Simulation summary

InGaZnO4 (R3m) with Sn on 4% of the Zn sites (4.9×10²⁰ cm⁻³), crystal with Ga and Zn in separate layers, periodic array of neutral dopants, at the undoped r2SCAN lattice, no spin-orbit coupling by r2SCAN (remark: the same calculation in HSE06 missed its lab check) → calculated change in the band gap (undoped host with as many electrons in jellium) -0.002 eV, rise of the absorption edge (undoped host with as many electrons in jellium) 1.145 eV, optical effective mass (undoped host with as many electrons in jellium) 0.413 m_e, unscreened plasma energy (undoped host with as many electrons in jellium) 1.81 eV
elementary step BHN(C(CH₃)(NCH₃))(CH₃)* → BH* + Me-amd* on the (10-11) surface of ruthenium, Me-amd: N,N'-dimethylacetamidinate by harmonic transition-state theory on rev-vdW-DF2 (remark: this method missed its lab check on barriers) → log10 of the forward rate constant in s⁻¹ (200 °C) 2.9, log10 of the forward rate constant in s⁻¹ (300 °C) 4.9, log10 of the forward rate constant in s⁻¹ (400 °C) 6.3, log10 of the backward rate constant in s⁻¹ (300 °C, per site at unit coverages) 3.6
cubic Y2O3 in Ia-3, Ni on Y's site, charge -2, spin 1/2, on the Y site with 6 O at a mean 2.28 Å, about C1 symmetry, nucleus: Ni with 3 O at 2.01 to 2.06 Å, part of the defect and with the most spin by r2SCAN on HSE06 geometries (remark: not checked against measurements) → quadrupole coupling eQVzz/h of ⁶¹Ni 32.5 MHz
isolated h-BN monolayer, one impact of a neutral 15 eV Ar atom, incident along the normal, aimed at a point 0.1 Å from the middle of the widest gap between the top atoms, on a line that passes 1.35 Å from N at the top and 1.38 Å from B at the top, slab at 0 K, depths below the host's highest atom, negative above it by r2SCAN molecular dynamics (remark: one trajectory, not a mean) → depth of the projectile (at 1.3 fs) -3.24 Å, depth of the projectile (at 8.9 fs) -2.59 Å, depth of the projectile (at 16.6 fs) -1.96 Å, depth of the projectile (at 26.7 fs) -1.32 Å, depth of the projectile (at 62.9 fs) -1.54 Å, depth of the projectile (at 87.6 fs) -2.15 Å
non-crystalline Ga-Zn oxide of metal composition Ga:Zn = 1:1, Ga atom (bonded to 5 O; 3.78 Å from the defect) at an O vacancy with one H 2.2 Å away (charge -1; as H on metal; the missing O was bonded to 1 Ga and 3 Zn; the metals nearest to the vacant site are Zn at 1.5 Å, Zn at 1.9 Å, Zn at 2.1 Å, Ga at 2.3 Å and Ga at 3.4 Å) by HSE06 on r2SCAN geometries (remark: such values missed their lab check; a learned potential made the glass; the structure isn't a minimum in HSE06; metals trap two of the electrons) → quadrupole coupling C_Q of ⁷¹Ga -21.4 MHz
quartz (silica) in P3₂21, no. 154, complex formed by an Al-for-Si substitution and a Mg-for-Si substitution (Al_Si–Mg_Si), ground-state configuration in each charge state by HSE06 (remark: the pair may not be bound; not checked against measurements) → relaxation volume (charge -2, Fermi level at the valence band top) 25.7 Å³, relaxation volume (charge -2, Fermi level at the conduction band bottom) -8.0 Å³
HfO2 in Pca21, Al on Hf's site next to F on O's site, charge +1, spin 1/2, on the O site with 3 Hf at a mean 2.10 Å, about C1 symmetry by r2SCAN on HSE06 geometries (remark: a lower, rearranged state exists; the electron may be partly the host's own) → net spin on all the Al atoms -0.01 electrons, net spin on all the F atoms 0.00 electrons, net spin on all the Hf atoms -0.01 electrons, net spin on all the O atoms 1.03 electrons
Me-amd* on Al-terminated NiAl(100), 1.49 nm² cell, Me-amd: N,N'-dimethylacetamidinate by r2SCAN+rVV10//rev-vdW-DF2 (remark: not checked against measurements) → mean formation energy per adsorbate (0.7 per nm², against CH4(g), NH3(g) and H2(g)) 1.96 eV, mean formation energy per adsorbate (1.3 per nm², against CH4(g), NH3(g) and H2(g)) 2.01 eV, mean formation energy per adsorbate (2.0 per nm², against CH4(g), NH3(g) and H2(g)) 2.09 eV, mean formation energy per adsorbate (2.7 per nm², against CH4(g), NH3(g) and H2(g)) 2.13 eV, mean formation energy per adsorbate (3.3 per nm², against CH4(g), NH3(g) and H2(g)) 2.41 eV, mean formation energy per adsorbate (4.0 per nm², against CH4(g), NH3(g) and H2(g)) 2.87 eV
low-density a-InGaZnO₄ model with ρ = 5.24 g·cm⁻³, In atom (with a share of the trapped electrons; neighbours O at 2.07, 2.22, 2.50 and 2.51 Å; nearest metal Zn at 2.54 Å; 1.91 Å from the defect) at an O vacancy with one H 2.5 Å away (charge -1; as H on metal; the missing O was bonded to 1 In and 2 Zn; the metals nearest to the vacant site are Zn at 1.2 Å, In at 1.9 Å, Zn at 2.8 Å, Ga at 3.1 Å and Ga at 3.4 Å) by LAK on r2SCAN geometries (remark: such values missed their lab check, which had only other elements; a learned potential made the glass; metals trap two of the electrons, and in HSE06 such forms are almost never as stable as charge +1) → quadrupole coupling C_Q of ¹¹⁵In -537 MHz, field-gradient asymmetry η 0.64
gaseous Mo(CO)5(thf), name: pentacarbonyl(tetrahydrofuran)molybdenum by binary-encounter-Bethe (BEB) theory on Hartree-Fock orbitals with an ωB97M-V threshold (remark: not checked against measurements) → electron-impact ionization rate coefficient (Maxwellian electrons, kT = 2 eV) 1.3e-15 m³/s, electron-impact ionization rate coefficient (Maxwellian electrons, kT = 3 eV) 7e-15 m³/s, electron-impact ionization rate coefficient (Maxwellian electrons, kT = 5 eV) 3.6e-14 m³/s, electron-impact ionization rate coefficient (Maxwellian electrons, kT = 10 eV) 1.8e-13 m³/s
clean amorphous Al₂O₃ surface, Zn atom (in C2H5Zn; bonded to C, and to 2 O of the surface) of reacted ZnEt2 (split into C2H5Zn (on O) and C2H5 (on Al)), 0.90 nm⁻² coverage by r2SCAN ΔSCF on r2SCAN+rVV10 geometries (remark: its lab check passed, but had no case like this; one small patch, and a learned potential made the glass; its calibration, in a metal, may not carry over; other products may be lower) → core-level Zn 2p3/2 binding energy (from the vacuum level of the adsorbate-free surface, calibrated to one measured line) 1027.81 eV
structurally distorted (100)-oriented cubic TaN with a bare surface, surface Ta atom (bonded to 5 N, and to S of the adsorbate; 0.7 Å below the adsorbate-free surface's top heavy atom) beside intact adsorbed H2S, 0.65 nm⁻² coverage by PBEsol ΔSCF on r2SCAN+rVV10 geometries (remark: its lab check passed, but had no case like this; the thin slab distorts; the surface is metastable, as it has a lower form; the slab is probably too thin, so it may be 0.4 eV off; at best metastable, as a reacted form is lower) → core-level Ta 4f7/2 binding-energy shift (relative to the substrate's own line) -0.16 eV